First-principles data

HfSe2Tl (P-3m1), (0001)-oriented surface by r2SCAN+rVV10 => surface formation energy 0.4 J/m²
MoGeB (Cmcm) by r2SCAN+rVV10 => net magnetization 0.0 μ_B/atom
Tb3SnC (Pm-3m) by r²SCAN (remark: 4f moments left out) => net magnetization 0.0 μ_B/atom
Al4TbTh (F-43m), H interstitial (H_i) by r²SCAN (remark: 4f moments left out) => binding energy Eb of one inserted H atom -0.23 eV, lattice volume expansion due to a single hydrogen interstitial 3.6 Å³, net spin moment change of the simulation cell after inserting one hydrogen atom 0.00 Bohr magnetons